Calculated properties

1. HfVO3 in R3c, temperature: 300, mass of: Hf, mass: 51.0: Boltzmann equation in r²SCAN+U, with Hf's mass set to 51 mean fractional linewidth ⟨Γ/ω⟩ at T = 300 K from the phonon BTE (r2SCAN+U, one element assigned a different mass) 0.90 %, relative coherence contribution to the lattice thermal conductivity at 300 K (BTE, r2SCAN+U, mass of one element modified) 1.00 %, four-phonon scattering fraction for heat-carrying phonons at 300 K (BTE, r2SCAN+U, one element's mass changed) 3.0 %, Λ50 at 300 K (phonon BTE, r2SCAN+U, mass of one element changed) 51.9 nm
2. K3MoO4 in P21/c, #14, temperature: 300, mass of: K, mass: 85.5: Boltzmann equation in r²SCAN+U, with K's mass set to 85.5 mean fractional linewidth ⟨Γ/ω⟩ at T = 300 K from the phonon BTE (r2SCAN+U, one element assigned a different mass) 7.85 %, relative coherence contribution to the lattice thermal conductivity at 300 K (BTE, r2SCAN+U, mass of one element modified) 48.69 %, four-phonon scattering fraction for heat-carrying phonons at 300 K (BTE, r2SCAN+U, one element's mass changed) 25.4 %, Λ50 at 300 K (phonon BTE, r2SCAN+U, mass of one element changed) 4.2 nm
3. Cu3MoO6 in Pa-3, temperature: 300, mass of: Mo, mass: 183.8: Boltzmann equation in r²SCAN+U, with Mo's mass set to 183.8 mean fractional linewidth ⟨Γ/ω⟩ at T = 300 K from the phonon BTE (r2SCAN+U, one element assigned a different mass) 5.74 %, relative coherence contribution to the lattice thermal conductivity at 300 K (BTE, r2SCAN+U, mass of one element modified) 33.15 %, four-phonon scattering fraction for heat-carrying phonons at 300 K (BTE, r2SCAN+U, one element's mass changed) 20.0 %, Λ50 at 300 K (phonon BTE, r2SCAN+U, mass of one element changed) 43.8 nm
4. Fe2VF6 in P42/mnm, temperature: 300, grain: 50, mass of: V, mass: 112.4: Boltzmann equation in r²SCAN+U, with V's mass set to 112.4 mean fractional linewidth ⟨Γ/ω⟩ at T = 300 K from the phonon BTE (r2SCAN+U, one element assigned a different mass) 2.18 %, relative coherence contribution to the lattice thermal conductivity at 300 K (BTE, r2SCAN+U, mass of one element modified) 5.43 %, four-phonon scattering fraction for heat-carrying phonons at 300 K (BTE, r2SCAN+U, one element's mass changed) 11.5 %, Λ50 at 300 K (phonon BTE, r2SCAN+U, mass of one element changed) 23.4 nm
5. Ca2CuNi2V3O12 in P21/c, temperature: 300, mass of: Cu, mass: 107.9: Boltzmann equation in r²SCAN+U, with Cu's mass set to 107.9 mean fractional linewidth ⟨Γ/ω⟩ at T = 300 K from the phonon BTE (r2SCAN+U, one element assigned a different mass) 2.70 %, relative coherence contribution to the lattice thermal conductivity at 300 K (BTE, r2SCAN+U, mass of one element modified) 37.00 %, four-phonon scattering fraction for heat-carrying phonons at 300 K (BTE, r2SCAN+U, one element's mass changed) 12.0 %, Λ50 at 300 K (phonon BTE, r2SCAN+U, mass of one element changed) 13.6 nm
6. Ba6Ni5O15 in R32, #155, temperature: 300, mass of: Ba, mass: 87.6: Boltzmann equation in r²SCAN+U, with Ba's mass set to 87.6 mean fractional linewidth ⟨Γ/ω⟩ at T = 300 K from the phonon BTE (r2SCAN+U, one element assigned a different mass) 6.17 %, relative coherence contribution to the lattice thermal conductivity at 300 K (BTE, r2SCAN+U, mass of one element modified) 23.07 %, four-phonon scattering fraction for heat-carrying phonons at 300 K (BTE, r2SCAN+U, one element's mass changed) 9.0 %, Λ50 at 300 K (phonon BTE, r2SCAN+U, mass of one element changed) 28.1 nm
7. HgNiO2 in R-3m, temperature: 300, mass of: Hg, mass: 23.0: Boltzmann equation in r²SCAN+U, with Hg's mass set to 23 mean fractional linewidth ⟨Γ/ω⟩ at T = 300 K from the phonon BTE (r2SCAN+U, one element assigned a different mass) 1.15 %, relative coherence contribution to the lattice thermal conductivity at 300 K (BTE, r2SCAN+U, mass of one element modified) 0.76 %, four-phonon scattering fraction for heat-carrying phonons at 300 K (BTE, r2SCAN+U, one element's mass changed) 4.9 %, Λ50 at 300 K (phonon BTE, r2SCAN+U, mass of one element changed) 44.6 nm
8. MgNiO2 in R-3m, #166, temperature: 300, mass of: Mg, mass: 58.7: Boltzmann equation in r²SCAN+U, with Mg's mass set to 58.7 mean fractional linewidth ⟨Γ/ω⟩ at T = 300 K from the phonon BTE (r2SCAN+U, one element assigned a different mass) 1.70 %, relative coherence contribution to the lattice thermal conductivity at 300 K (BTE, r2SCAN+U, mass of one element modified) 1.00 %, four-phonon scattering fraction for heat-carrying phonons at 300 K (BTE, r2SCAN+U, one element's mass changed) 5.0 %, Λ50 at 300 K (phonon BTE, r2SCAN+U, mass of one element changed) 76.5 nm
9. KAlV3O8 in Cm, #8, temperature: 300, mass of: K, mass: 85.5: Boltzmann equation in r²SCAN+U, with K's mass set to 85.5 mean fractional linewidth ⟨Γ/ω⟩ at T = 300 K from the phonon BTE (r2SCAN+U, one element assigned a different mass) 3.12 %, relative coherence contribution to the lattice thermal conductivity at 300 K (BTE, r2SCAN+U, mass of one element modified) 10.55 %, four-phonon scattering fraction for heat-carrying phonons at 300 K (BTE, r2SCAN+U, one element's mass changed) 8.6 %, Λ50 at 300 K (phonon BTE, r2SCAN+U, mass of one element changed) 12.3 nm
10. AlCr(BO3)2 in R-3, #148, temperature: 300, mass of: Al, mass: 52.0: Boltzmann equation in r²SCAN+U, with Al's mass set to 52 mean fractional linewidth ⟨Γ/ω⟩ at T = 300 K from the phonon BTE (r2SCAN+U, one element assigned a different mass) 0.64 %, relative coherence contribution to the lattice thermal conductivity at 300 K (BTE, r2SCAN+U, mass of one element modified) 0.85 %, four-phonon scattering fraction for heat-carrying phonons at 300 K (BTE, r2SCAN+U, one element's mass changed) 2.2 %, Λ50 at 300 K (phonon BTE, r2SCAN+U, mass of one element changed) 63.9 nm
11. Ca4VO5 in I4/m, #87, temperature: 300, mass of: V, mass: 184.0: Boltzmann equation in r²SCAN+U, with V's mass set to 184 mean fractional linewidth ⟨Γ/ω⟩ at T = 300 K from the phonon BTE (r2SCAN+U, one element assigned a different mass) 1.64 %, relative coherence contribution to the lattice thermal conductivity at 300 K (BTE, r2SCAN+U, mass of one element modified) 3.59 %, four-phonon scattering fraction for heat-carrying phonons at 300 K (BTE, r2SCAN+U, one element's mass changed) 13.2 %, Λ50 at 300 K (phonon BTE, r2SCAN+U, mass of one element changed) 144.1 nm
12. AlMoF6 in R-3, #148, temperature: 300, mass of: Al, mass: 184.0: Boltzmann equation in r²SCAN+U+rVV10, with Al's mass set to 184 mean fractional linewidth ⟨Γ/ω⟩ at T = 300 K from the phonon BTE (r2SCAN+U, one element assigned a different mass) 1.82 %, relative coherence contribution to the lattice thermal conductivity at 300 K (BTE, r2SCAN+U, mass of one element modified) 2.01 %, four-phonon scattering fraction for heat-carrying phonons at 300 K (BTE, r2SCAN+U, one element's mass changed) 6.9 %, Λ50 at 300 K (phonon BTE, r2SCAN+U, mass of one element changed) 45.8 nm
13. Mg11NiO12 in P4/mmm, temperature: 300, grain: 20, mass of: Ni, mass: 24.3: Boltzmann equation in r²SCAN+U, with Ni's mass set to 24.3 mean fractional linewidth ⟨Γ/ω⟩ at T = 300 K from the phonon BTE (r2SCAN+U, one element assigned a different mass) 0.69 %, four-phonon scattering fraction for heat-carrying phonons at 300 K (BTE, r2SCAN+U, one element's mass changed) 8.8 %, Λ50 at 300 K (phonon BTE, r2SCAN+U, mass of one element changed) 42.7 nm
14. CdMn7In16O32 in P-43m, #215, temperature: 300, grain: 50, mass of: Cd, mass: 200.6: Boltzmann equation in r²SCAN+U, with Cd's mass set to 200.6 mean fractional linewidth ⟨Γ/ω⟩ at T = 300 K from the phonon BTE (r2SCAN+U, one element assigned a different mass) 1.43 %, four-phonon scattering fraction for heat-carrying phonons at 300 K (BTE, r2SCAN+U, one element's mass changed) 3.8 %, Λ50 at 300 K (phonon BTE, r2SCAN+U, mass of one element changed) 246.7 nm
15. AgCu4Ta3O12 in P-1, temperature: 300, mass of: Ag, mass: 209.0: Boltzmann equation in r²SCAN+U, with Ag's mass set to 209 mean fractional linewidth ⟨Γ/ω⟩ at T = 300 K from the phonon BTE (r2SCAN+U, one element assigned a different mass) 2.26 %, relative coherence contribution to the lattice thermal conductivity at 300 K (BTE, r2SCAN+U, mass of one element modified) 24.66 %, four-phonon scattering fraction for heat-carrying phonons at 300 K (BTE, r2SCAN+U, one element's mass changed) 10.0 %, Λ50 at 300 K (phonon BTE, r2SCAN+U, mass of one element changed) 8.5 nm